DFT results

With PBEsol, we obtain for the (100) face of ZnInNO (Pca2_1) (11.7 Å thick layer) an ionisation energy of 5.49 eV. With PBEsol+D3, we obtain for the (010) face of InAl2As3 (Pmn2_1) (12.4 Å thick layer) an ionisation energy of 5.05 eV. With HSE12, we obtain for the (010) surface of Sc2InAl2N5 (Imm2) (8.8 Å film) an ionisation energy of 4.86 eV. Calculations on the (010) face of In2Ga3AsSb4 (Imm2) (8.8 Å thick layer) with PBEsol yield an ionisation energy of 4.49 eV.